intermetallic TaTiW2 (F-43m, no. 216) was studied in SevenNet-0 (machine-learned potential), where its mean atomic volume equals 16.6 A^3/atom.

NaLiSn4As4 (P2/m) (+1.6% biaxial strain in the (001) plane) was studied in DFT (r2SCAN), where its density of electronic states g(E) within roughly 0.2 eV on either side of the Fermi level equals 0.307 states/eV per atom, its E_strained − E_unstrained equals 4.329 meV/atom and its half-trace of the in-plane stress tensor (compression negative) equals 1.606 GPa.

Within DFT (PBE), K2CuAs (potassium copper arsenide) (Cmcm, no. 63) (-2.25% (001) biaxial strain) is found to have a lowest Γ-point phonon frequency excluding acoustic modes (imaginary reported as negative) of 59.92 cm-1.

BaPb3 (Pm-3m) was studied in AM05 (remark: doubtful), where its density of electronic states g(E) within roughly 0.2 eV on either side of the Fermi level equals 0.354 states/eV per atom and its mean Fermi velocity ⟨vF⟩ equals 4.549 10⁵ m/s.